First-principles data

hexagonal InGaO₃ (space group P6₃/mmc) (-0.75% uniaxial strain along [11-20]) was studied in DFT-PBEsol (remark: without LO-TO splitting), where its maximum zone-center phonon frequency (no LO-TO splitting) equals 650 cm^-1.
Within DFT (r2SCAN), Al₂Tl₂OSe₃ (space group P3m1) is found to have a mass per unit volume of 7.189 g/cm^3, a mean nearest-neighbor separation of 2.594 Å, a unit-cell parameter a of 3.588 Å, a unit-cell parameter c of 14.82 Å and an average of the 3 shortest interatomic distances from the O site of 2.248 Å.
Within AM05, Mg₄Te₃S (space group P4̄3m) (remark: doubtful) is found to have a harmonic mean of the directional hole effective masses of 0.622 m0.
ilmenite NiTiO3 (space group R-3) (+4.5% uniaxial strain along [1-100]) was studied in PBEsol+SOC (remark: not the ground state), where its maximum site-projected spin moment equals 1.515 μ_B and its largest magnitude of the atomic orbital moment μ_L equals 0.153 μ_B. As measured, unstrained NiTiO3 (trigonal, R-3) has an ordered moment of 2.2 μB (for Ni, 4.2 K).